DFT results

We ran r²SCAN-L on In2CuLiSe2S2 (C2) and found that its energy of formation is -0.80 eV per atom.
We ran rVV10 on Rh5Co (P-3m1) and found that its energy of formation is 0.03 eV per atom.
We ran SCAN on CrB3 (R-3m) (remark: doubtful: it includes the strain energy of another functional's geometry) and found that its energy of formation is -0.23 eV per atom.
When Sn2C3 (Imm2) is calculated with r²SCAN-L (remark: doubtful: it includes the strain energy of another functional's geometry), the energy of formation is 1.11 eV per atom.
We ran r2SCAN on TaCr2CN2 (P3m1) and found that its energy of formation is -0.43 eV per atom.
When Sn6Ag4AuCo (P-3m1) is calculated with PBEsol, the energy of formation is -0.05 eV per atom.
We ran SevenNet-0 (machine-learned potential) on Ni3Co2Mn2 (Cmmm) (remark: not the ground state) and found that its energy of formation is 0.08 eV per atom.
We ran WC on MnScC2 (P4/nmm) and found that its energy of formation is -0.35 eV per atom.
We ran MACE-MPA-0 (machine-learned potential) on Ni7Mn5 (Cmmm) and found that its energy of formation is -0.03 eV per atom.
When Fe2KS2 (I4/mmm) is calculated with PBEsol, the energy of formation is -0.79 eV per atom.
We ran MS-PBEl on AlCuMg2 (P63/mmc) and found that its energy of formation is -0.08 eV per atom.
We ran LDA on TiMn2S6 (P-3m1) (remark: doubtful: it includes the strain energy of another functional's geometry) and found that its energy of formation is -0.89 eV per atom.
We ran TM on CuY4O7 (C2/m) (remark: doubtful: it includes the strain energy of another functional's geometry) and found that its energy of formation is -3.14 eV per atom.
We ran MACE-MPA-0 (machine-learned potential) on In3GeBi (P21/m) and found that its energy of formation is 0.07 eV per atom.
We ran PBEsol on Rb5RhTeO2 (P4/mmm) and found that its energy of formation is -0.96 eV per atom.
We ran r²SCAN+rVV10 on InGa3P4 (P-4m2) (remark: doubtful: it includes the strain energy of another functional's geometry) and found that its energy of formation is -0.45 eV per atom.
We ran MS2 on BiTlInCs (R3m) (remark: doubtful: it includes the strain energy of another functional's geometry) and found that its energy of formation is -0.11 eV per atom.
We ran r2SCAN on AlNb4 (Fmmm) and found that its energy of formation is -0.13 eV per atom.
When Sc3Te4 (I-43d) is calculated with r2SCAN, the energy of formation is -1.21 eV per atom.
When Cs2CdSnTeSe3 (Cmc21) is calculated with LDA (remark: doubtful: it includes the strain energy of another functional's geometry), the energy of formation is -0.76 eV per atom.
We ran rev-vdW-DF2 on Ti2PtS4Se2 (Cm) and found that its energy of formation is -1.02 eV per atom.
We ran optB86b-vdW on Pb3RuY3Ge2 (P-62m) (remark: doubtful: it includes the strain energy of another functional's geometry) and found that its energy of formation is -0.45 eV per atom.
We ran SOGGA on SrGeBr6 (R-3m) and found that its energy of formation is -1.19 eV per atom.
We ran SG4 on AgAuSiSSe2 (P21) (remark: doubtful: it includes the strain energy of another functional's geometry) and found that its energy of formation is -0.21 eV per atom.